First-principles data

[r2SCAN+SOC] PbCdTe2 (space group P-4m2) (remark: doubtful: it includes the strain energy of another functional's geometry): formation energy = -0.34 eV per atom
[WC] tungsten disulphide, nanosheet: calculated band gap = 1.95 eV
[DFT-PBE] GeBi2S2Te2 (space group Imm2), at 3 GPa: a = 5.681 Å, b lattice parameter = 6.036 Å, c-axis lattice parameter = 11.65 Å, density = 6.733 g/cm³, average nearest-neighbor distance ⟨dNN⟩ = 2.674 Å, shortest S–X distance (X in the first shell) = 2.318 Å
[DFT (LDA)] PtCu5 (space group Cmmm), +2% uniaxial strain along [001]: mean density of states in a window of roughly ±0.2 eV centred on EF = 0.314 states/eV per atom